compound & system & method & remark & result \\
\hline
N diffusion along the coincidence-site-lattice interface between Mo(110) and Ta-terminated WC-structured TaN(0001) & matched at 15:14 surface cells, rotated by 0.4°, TaN strained by 1.4% and -0.7% & RPBE & the same calculation in r2SCAN missed its lab check; an idealized interface & migration barrier of the interstitial N (along [-111]) 2.28 eV; migration barrier of the interstitial N (along [1-12]) 2.28 eV \\
N diffusion along the coincidence interface of Ru(0001) with N-terminated TiN(111) & matched at 16:13 surface cells, rotated by 13.9°, TiN strained by 0.3% and 0.3% & PBEsol & the same calculation in r2SCAN missed its lab check; an idealized interface; some host atoms leave their sites in the lowest form & migration barrier of the interstitial N (along [2-1-10]) 1.80 eV; migration barrier of the interstitial N (along [01-10]) 1.80 eV \\
N migration along the Σ5 (210)[001] symmetric tilt grain boundary in fcc Cu & - & PBEsol & the same calculation in r2SCAN missed its lab check & migration barrier of the interstitial N (along [001]) 0.44 eV; migration barrier of the interstitial N (along [1-20]) 0.67 eV \\